Calculated properties

OH-covered SiO2 (101) surface (α-cristobalite model) with 4.9 (Si-O)3Si-OH groups per nm², etch step (*NH)2(*O)SiF + HF(g) + H2O(g) → (*NH)(*O)SiF2···*NH2 + H2O(g) (HF adding across the Si-N back bond, with H2O as the proton's relay; NH in place of two of the site's O neighbours), cell area 1.63 nm² | RPBE//r²SCAN+rVV10 (remark: r2SCAN+rVV10 missed its lab check on barriers) | E_a from the adsorbed state 1.02 eV | energy of the TS referenced to the separated reactants 0.38 eV | activation energy of the reverse reaction, measured from the adsorbed products 0.58 eV
otherwise H-covered Si(110), reaction Si2H6(g) → Si2H5* + H* (dissociative adsorption; Si2H5 goes to the Ge atom and H to the Si atom) at two bonded surface atoms (bare Si and bare Ge), 1.25 nm² cell | HSE06-D3(BJ)//r²SCAN+rVV10 (remark: r2SCAN+rVV10 missed its lab check on barriers) | E_a from the adsorbed state 0.37 eV | apparent barrier referenced to separated reactants -0.24 eV | activation energy of the reverse reaction 2.05 eV | overall energy barrier (largest rise from any state to a later one) 0.37 eV
amorphous Si3N4 with 4.3×10¹⁴ cm⁻² NH2 and 4.3×10¹⁴ cm⁻² NH, reaction NH2* + OctSH → C8H17S* + NH3 (OctSH = 1-octanethiol), supercell area of 2.33 nm² | HSE06-D3(BJ)//r²SCAN+rVV10 (remark: r2SCAN+rVV10 missed its lab check on barriers; its edge-sharing tetrahedra may be unusually reactive; one patch of a glass that a learned potential made; the slab has a lower form) | activation barrier relative to the adsorbed state 1.09 eV | transition-state energy referenced to the reactants at infinite separation -0.11 eV
unpassivated, adsorbate-free Si(001) surface, 2×1, reaction AsH3(g) → AsH2* + H* (dissociative adsorption) at neighbouring atoms of two dimers in one row (bare Si and bare Si), surface supercell of 2.36 nm² | rev-vdW-DF2//r²SCAN+rVV10 (remark: r2SCAN+rVV10 missed its lab check on barriers; a state with two lone dangling bonds may have a lower, spin-polarized form) | E_a from the adsorbed state 0.25 eV | apparent barrier referenced to separated reactants -0.60 eV | activation energy of the reverse reaction 1.37 eV
otherwise clean pseudomorphic Ge0.875Sn0.125(001)-2×1 on Ge (−1.9% in-plane strain), reaction Cl* + H* → HCl(g) (recombinative desorption) at the two atoms of one dimer (Ge-Cl and Ge-H), surface supercell of 2.56 nm² | r²SCAN+rVV10 (remark: this method missed its lab check on barriers; one random arrangement of the alloy) | forward activation energy 1.62 eV | reverse reaction barrier relative to the adsorbed product state 0.02 eV | overall energy barrier including desorption (largest rise from any state to a later one) 1.89 eV
surface-fluorinated monoclinic HfO2(-111) (F coverage: 18.3 atoms/nm²), ligand transfer F* + SiCl3(CH3) → Cl* + SiFCl2(CH3), which hands Cl to a top Hf atom (originally bonded to 5 F and 3 O), cell area 1.31 nm² | ωB97M-V//r²SCAN+rVV10 (remark: r2SCAN+rVV10 missed its lab check on barriers; the starting site has a lower form; the surface is metastable, as it has a lower form) | E_a from the adsorbed state 1.03 eV | energy of the TS referenced to the separated reactants 0.48 eV | activation energy of the reverse reaction, measured from the adsorbed products 0.86 eV
Ge(111)-Cl surface, reaction H(g) + Cl* → HCl(g) (abstraction by a radical) at a surface Ge atom, surface supercell of 1.25 nm² | rev-vdW-DF2//r²SCAN+rVV10 (remark: r2SCAN+rVV10 missed its lab check on barriers) | E_a from the adsorbed state -0.01 eV | apparent barrier referenced to separated reactants -0.05 eV | reverse reaction barrier relative to the adsorbed product state 1.21 eV | overall energy barrier including desorption (largest rise from any state to a later one) 0.14 eV
hydroxylated β-Ga2O3(010), with 5.8 terminal OH and 5.8 bridging OH per nm², reaction O-GaMe2* + O → O-GaMe(CH2)* + OH (hydrogen abstraction by a radical; following O-H* + GaMe3 → O-GaMe2* + CH4; the grafted Ga is bonded to one O and one OH of the surface), 1.37 nm² cell | r²SCAN+rVV10 (remark: not checked against measurements; a spin crossing wasn't calculated) | E_a from the adsorbed state 0.20 eV | apparent barrier referenced to separated reactants -0.37 eV
fluorinated wz-ZnO(10-10), 11.9 F nm⁻², ligand transfer F* + NbCl5 → Cl* + NbFCl4, which hands Cl to a top Zn atom (originally bonded to 4 F and 1 O), cell area 1.34 nm² | rev-vdW-DF2//r²SCAN+rVV10 (remark: r2SCAN+rVV10 missed its lab check on barriers; a higher saddle may lie on the way; a ligand has nearly transferred in the adsorbed state; a lower path may exist; much of the barrier may be the way back from a partly reacted state; the surface is metastable, as it has a lower form) | E_a from the adsorbed state 0.19 eV